Pt2Hf, slab cut parallel to the (101) plane, approximately 13 Å in thickness, {301}-oriented in the parent tetragonal frame, palladium in place of the outermost platinum / HISS+SOC / calculated band gap 0.00 eV
AgS2TaO7 (Cmcm) / HSE06+D3 / calculated band gap 3.71 eV